Calculated properties

When an antiparallel bilayer of MgI2 sliding from AbC AcB to AbC BaC stacking (sites lettered from the bottom, anions in capitals) is calculated with r2SCAN+rVV10 (remark: not checked against measurements), the energy of a shear domain wall (Frenkel-Kontorova model) is 0.428 eV/nm, the energy of a tensile domain wall (Frenkel-Kontorova model) is 0.707 eV/nm and the width of a tensile domain wall (Frenkel-Kontorova model) is 5.86 nm.
We ran LDA on a rutile cell of 16 TiO2 formula units in which 2 Y and 1 W occupy Ti sites (most stable configuration found, fully relaxed cell, P1 symmetry, parent rutile axes a ≤ b, monodomain response at 0 K and fixed strain) (remark: the same calculation in r2SCAN+rVV10 missed its lab check; the rutile cell can't hold a distortion that may lower it; the cell is polar, so this may be a frozen ferroelectric's response; undoped rutile TiO2 comes out much too soft) and found that its permittivity between fields of ±1 MV/cm (along b) is 136, its polarization induced by 1 MV/cm (along b, in the stiffer sense) is 9.70 μC/cm², its energy density stored at 1 MV/cm (along b, in the stiffer sense) is 4.71 J/cm³, its polarization induced by 1 MV/cm (along b, in the softer sense) is 14.14 μC/cm² and its energy density stored at 1 MV/cm (along b, in the softer sense) is 7.71 J/cm³.
We ran r2SCAN+rVV10 on a single Pb adatom on Ru(0001), with a full layer of H in fcc hollows and found that its distance to the nearest H atom (at the easiest hop's saddle) is 2.24 Å, its height above the clean surface's outermost atom (at the easiest hop's saddle) is 1.48 Å, its Bader charge (at the easiest hop's saddle) is 0.64 e and its magnitude of its Hirshfeld spin moment (at the easiest hop's saddle) is 0.00 μB.
When the transition state of the gas-phase abstraction Ni(dmap)2 + CH3 → Ni(CH3N(CH3)CHCH(CH3)O)(dmap) + CH4 (doublet path; dmap: 1-dimethylamino-2-propoxide) is calculated with ωB97X-D3(BJ), the C-H distance (breaking bond) is 1.31 Å, the C-H Mayer bond order (breaking bond) is 0.50, the C-H distance (forming bond) is 1.40 Å and the C-H Mayer bond order (forming bond) is 0.54.
We ran HISS on the W_i defect in monoclinic hafnium oxide (P21/c) (M_tot = 0 μ_B at q = 0, M_tot = 1 μ_B at q = -1) (remark: the spin is unsure; a lower electronic state was found; such values missed their lab check) and found that its vertical photoionization energy (electron release from charge -1) is 1.87 eV.
When an O atom (bonded to 3 Ga at 1.85 to 1.90 Å) in amorphous form of Ga2O3 (defect-free quenched configuration #8) is calculated with LAK on r2SCAN geometries (remark: such values missed their lab check; a learned potential made the glass), the quadrupole coupling C_Q of ¹⁷O is 5.60 MHz.
We ran HSE06 on the Al_Zr-H_i associate in baddeleyite (zirconia) (charge -1, spin 1/2, about C1 symmetry, nucleus: Zr with 7 O at 2.05 to 2.30 Å, 5.79 Å from the atom with the most spin) (remark: hardly checked against measurements for such a metal; this charge is never the stable one; the orbital term is left out, and may be large; the isotropic part lacks core polarization) and found that its axial ⁹¹Zr hyperfine coupling b (A∥ = a + 2b) is 0.39 MHz.
When the etch step CHF3(g) → CF2 (near the surface, with no covalent bond to it) + F (on 1 Al) + H (on 1 O) (CHF3 breaking its C-F bond) on bare amorphous Al2O3 (1.11 nm² cell) is calculated with rev-vdW-DF2//r2SCAN+rVV10 (remark: not checked against measurements; one patch of a glass that a learned potential made), the adsorption energy before reaction (negative if bound) is -0.53 eV and the reaction energy (from the separated reactants to the product) is -0.24 eV.
When a Ga atom (bonded to 4 O; 3.51 Å from the defect) at an O vacancy holding two H (charge +2; as one H on metal and a hydroxyl; the missing O was bonded to 3 Ga; nearest metals Ga at 1.9 Å, Ga at 2.0 Å, Ga at 2.4 Å, In at 3.3 Å and Ga at 3.3 Å) in amorphous InGaO_x (In/Ga = 1/1) is calculated with r2SCAN (remark: not checked against measurements; a learned potential made the glass; without the cell's charged background, about 0.2 eV higher per unit of positive charge; with the core hole its sign may differ), the initial-state Ga 1s binding-energy shift (relative to its element's mean in the defect-free film) is 0.23 eV and the initial-state Ga 1s binding-energy shift (relative to the same atom without the defect) is -0.09 eV.
When the adsorbate cyclo[C(CH2CH3)CH2CH2CH2CH] on a RuAl(110) slab with Al and Ru both in the terminating layer is calculated with rev-vdW-DF2 (remark: this method missed its lab check on binding energies), the harmonic free energy of adsorption at 10 Pa (200 °C) is -0.08 eV, the harmonic free energy of adsorption at 10 Pa (300 °C) is 0.21 eV and the harmonic free energy of adsorption at 10 Pa (400 °C) is 0.49 eV.
We ran CCSD(T)//ωB97X-D3(BJ) on the reaction Si2Br6(g) + e⁻ → SiBr3⁺(g) + SiBr3⁻(g) + e⁻ (parent molecule: hexabromodisilane) (remark: not checked against measurements) and found that its thermochemical threshold energy at 0 K is 7.67 eV.
We ran r2SCAN on 4H-SiC (P63mc) doped with sulfur to 1.3×10²¹ cm⁻³ (2.78% of the silicon sites) (neutral dopants in a periodic cell, on a hexagonal site adjacent to 4 C, pure-host r2SCAN lattice, site symmetry m, spin-orbit coupling excluded) (remark: not checked against measurements; another form is close in energy, and other methods may prefer it; one dopant per cell can't show mixed charge states) and found that its number of free carriers per dopant in the host's bands is 0.00.
When Li on Zn's site next to interstitial F in InGaZnO4 (P2/m) (Ga and Zn ordered in rows, charge -1, spin 1/2, about C1 symmetry, nucleus: O with 2 Ga at 1.82 to 2.14 Å and 1 Zn at 2.12 Å, with the most spin) is calculated with PBEsol on HSE06 geometries, the isotropic ¹⁷O hyperfine coupling a is -23.6 MHz, the axial ¹⁷O hyperfine coupling b (A∥ = a + 2b) is -85.1 MHz, the quadrupole coupling eQVzz/h of ¹⁷O is -7.16 MHz and the net spin on the atom (in its Voronoi cell) is 0.538 electrons.
When a Zn atom (bonded to 4 O; 3.65 Å from the defect) at interstitial H (charge -1; as H on metal; nearest metals Zn at 1.7 Å, Ga at 1.7 Å, Ga at 2.8 Å, Ga at 3.0 Å and Ga at 3.4 Å) in amorphous Ga-Zn oxide (Ga:Zn = 2:1) is calculated with HSE06 on r2SCAN geometries (remark: such values missed their lab check; a learned potential made the glass; usually not the lowest form at this charge), the quadrupole coupling C_Q of ⁶⁷Zn is 22.4 MHz.
We ran HSE06 + one-dimensional multiphonon theory on the Si_Y defect in cubic yttrium oxide (Ia-3) (Y sublattice position coordinated by 6 O atoms, mean separation 2.28 Å, total spin magnetization 1 μB (charge state 0), 0 μB (charge state -1), metastable state of the 0 defect) (remark: it has rearranged away from the named sites; one charge is never the lowest (negative U); the host also self-traps holes; from an extrapolated curve; other routes probably dominate; such values missed their lab check badly, and real capture can be far faster) and found that its direct multiphonon capture cross-section at 300 K (hole capture at charge -1) is 2.3e-24 cm², its direct multiphonon capture cross-section at 450 K (hole capture at charge -1) is 5e-23 cm², its direct multiphonon capture coefficient at 300 K (hole capture at charge -1) is 1.6e-17 cm³/s and its activation energy of the capture cross-section near 300 K (hole capture at charge -1) is 0.16 eV.
When an Al atom (bonded to 4 O at 1.72 to 1.90 Å and 1 Cl at 2.43 Å; bonded to the added Cl; 0.8 Å into the amorphous Al2O3 from the interface) at an O vacancy with added Cl (charge +1; 2.1 Å into the amorphous Al2O3 from the interface) in a stack of a-Al2O3 on bixbyite-type In2O3(001) is calculated with HSE06 ΔSCF (remark: atoms' shifts narrowly missed their lab check; one small model of the interface; includes a wider rearrangement of the stack; the frozen core made Al's shifts 12% off in test molecules), the core-level Al 2p binding-energy shift (relative to the mean line inside the amorphous Al2O3 without the defect) is -0.47 eV.
When Co on Ga's site in zinc-blende GaAs (F-43m) (charge -1, spin 3/2, about Td symmetry, nucleus: Co with 4 As at 2.42 Å, part of the defect and with the most spin) is calculated with DD-PBE0 on HSE06 geometries, the net spin on the atom (in its Voronoi cell) is 2.327 electrons.
We ran HSE06 on r2SCAN+rVV10 geometries on Fe-doped wurtzite GaN with Fe on 4.17% of cation sites (zero stress, single Ga46Fe2N48 SQS, homogeneous polarization switching via the nonpolar h-BN-like phase) and found that its calculated band gap (at the transition state) is 2.7 eV.
When the protolytic elimination of HCl from MoCl5 + HBr to form MoBrCl4 in the gas phase is calculated with CCSD(T)//ωB97X-D3(BJ) (remark: the same calculation in ωB97M-V missed its lab check on transition metals' reaction enthalpies), the reaction enthalpy at 298 K is -10.7 kJ/mol.
When an N atom (bonded to 3 Si of the surface) of reacted NF3 (split into N (on Si) and 3 × F (on Si)) on Si(100)-(2×1), with one NH2 and one H on each dimer, and every NH2 on the same side of the row (coverage 0.85 per nm²) is calculated with PBEsol ΔSCF on r2SCAN+rVV10 geometries (remark: not checked against measurements; other products may be lower), the core-level N 1s binding-energy shift (relative to N bonded to 3 F in gaseous NF3) is -12.72 eV.
We ran ωB97M-V/SMD//B3LYP-D4 on the first intermediate in the aqueous cleavage of the Si-Sb bond of Si(OH)3-SbH2 (a cluster model of antimony-doped silicon) by HF2⁻ (3 further explicit waters, etchant at 1 mol/L, associative path; at this point: adduct) and found that its Si-Sb Wiberg bond order (bond to the leaving group) is 0.86, its intrinsic atomic orbital charge on the central Si is 1.55 e, its intrinsic atomic orbital charge on the leaving Sb is 0.05 e and its Si-F Wiberg bond order (new bond) is 0.42.
When the recoil ejection of Cl from the surface of initially bare Al(111), then modified (added Cl: 14.5 per nm²) (kick along the outward normal to the Cl atom, which has 1 Cl-Al bond to the surface and is outermost, 0.83 nm² cell at 0 K, one trajectory after a recoil of 4.307 eV, the departing fragment being the kicked atoms with any ligands that hung on them, less any that have broken away) is calculated with r2SCAN molecular dynamics, the force pulling the departing fragment back (at 10.69 fs) is 2.38 eV/Å, the force pulling the departing fragment back (at 23.99 fs) is 2.78 eV/Å, the force pulling the departing fragment back (at 41.52 fs) is 2.95 eV/Å, the force pulling the departing fragment back (at 165.02 fs) is -0.73 eV/Å, the force pulling the departing fragment back (at 212.95 fs) is -4.65 eV/Å and the force pulling the departing fragment back (at 229.14 fs) is 1.21 eV/Å.
When the reaction Ni(EtCp)* + H* → Ni* + EtCpH* on Al-terminated NiAl(100) (EtCpH: 1-ethylcyclopentadiene) is calculated with harmonic transition-state theory on rev-vdW-DF2 (remark: this method missed its lab check on barriers; the saddle is only one stage's, and another may be higher; DFT didn't follow the whole path; the saddle is mainly another motion than the bond's breaking), the log10 of the forward rate constant in s⁻¹ (200 °C, per site at unit coverages) is -8.3, the log10 of the forward rate constant in s⁻¹ (300 °C, per site at unit coverages) is -4.9, the log10 of the forward rate constant in s⁻¹ (400 °C, per site at unit coverages) is -2.6 and the log10 of the backward rate constant in s⁻¹ (300 °C, per site at unit coverages) is -1.2.
We ran r2SCAN on HSE06 geometries on the Hf_La-O_i associate in A-lanthanum oxide (charge 0, spin 1/2, about Cs symmetry, nucleus: Hf with 5 O at 2.00 to 2.11 Å, part of the defect, 3.32 Å from the atom with the most spin) (remark: this charge is never the stable one) and found that its net spin on the atom (in its Voronoi cell) is 0.000 electrons.
We ran r2SCAN on r2SCAN+rVV10 geometries on a surface Ti atom (bonded to H and 9 Ti; 0.1 Å below the adsorbate-free surface's top heavy atom; one of 2 alike) beside reacted SiMe3(NMe2) (split into C5H14NSi (on Ti) and H (on Ti)) on clean (0001) surface of titanium (surface concentration Γ = 0.84 nm⁻²) (remark: other products may be lower) and found that its Bader charge of Ti (ground state) is 0.00 e, its Bader charge of Ti (with the core hole, counting its charge) is -0.58 e and its range of the initial-state Ti 2p3/2 shifts over the like atoms (highest less lowest) is 0.11 eV.
We ran RPBE on tantalum trialuminide (I4/mmm) (D022 structure, shear on the (110) plane in the [1-11] direction, remaining stresses relaxed to zero) and found that its true shear stress (at 1.4% shear strain) is 1.27 GPa, its true shear stress (at 3.5% shear strain) is 3.15 GPa, its true shear stress (at 7% shear strain) is 6.13 GPa, its true shear stress (at 10.5% shear strain) is 8.72 GPa, its true shear stress (at 14% shear strain) is 10.6 GPa and its true shear stress (at 17.5% shear strain) is 12.0 GPa.
We ran ωB97M-V//r2SCAN+rVV10 on the ligand transfer F* + SiCl3(CH3) → Cl* + SiFCl2(CH3), which hands Cl to a top Mg atom (originally bonded to 5 F) on MgF2(110) (1.58 nm² cell) (remark: not checked against measurements; the ligand ends on another atom) and found that its reaction energy (from the most strongly bound state found to the separated products) is 1.14 eV.
When the etch step PF3(g) → F (on 3 Sr and 1 Ti) + PF2 (on 1 O and 2 Sr), with the surface's Ti-O, Sr-O and Sr-O parted (PF3 breaking its P-F bond) on clean SrO-terminated (001) surface of tetragonal SrTiO3 (surface area of 1.21 nm² per cell) is calculated with HSE06-D3(BJ)//r2SCAN+rVV10 (remark: not checked against measurements), the reaction energy (from the separated reactants to the product) is -3.11 eV.
When a Ga atom (neighbours O at 1.81, 1.85 and 1.87 Å; H at 1.63 Å; nearest metal Ga at 3.00 Å; 1.63 Å from the defect) at an O vacancy holding two H (charge +2; as one H on metal and a hydroxyl; the missing O was bonded to 3 Ga and 1 Zn; nearest metals Ga at 1.8 Å, Ga at 2.0 Å, Ga at 2.4 Å, Zn at 2.7 Å and Ga at 3.5 Å) in amorphous mixed oxide of indium, gallium and zinc in the atomic proportions 1:4:1 is calculated with HSE06 on r2SCAN geometries (remark: such values missed their lab check; a learned potential made the glass), the quadrupole coupling C_Q of ⁷¹Ga is -19.5 MHz and the field-gradient asymmetry η is 0.43.
We ran r2SCAN on B bound to the Al vacancy in Ru2Al3 (I4/mmm) (lowest-energy Al site, B coordinated by 4 Ru and 1 Al) and found that its shortest B-Ru distance is 2.13 Å, its shortest B-Al distance is 2.23 Å and its distance of B from the nearest ideal Al site is 0.70 Å.
When the first transition state for cleavage of the Si–Ge bond in the SiGe cluster model SiH2(GeH3)-GeH3 by HF2⁻ in aqueous solution (4 further explicit waters, etchant at 1 mol/L, associative path; at this point: Si-F forms and 2 H transfers) is calculated with B3LYP-D4/C-PCM, the Si-Ge distance (bond to the leaving group) is 2.458 Å, the magnitude of the imaginary frequency is 148 cm-1, the Si-F distance (forming bond) is 2.170 Å and the angle between the forming bond and the bond to the leaving group is 177 degrees.
We ran B3LYP-D4/C-PCM on the fourth first-order saddle point for rupture of the Al-As bond of the Al(OH)2(H2O)-AsH2 cluster (a model of AlAs) by H3PO4 in aqueous solution (3 further explicit waters, etchant at 1 mol/L, a path on which the metal first binds the new group; at this point: Al-As breaks) and found that its Al-As distance (bond to the leaving group) is 3.406 Å and its magnitude of the imaginary frequency is 48 cm-1.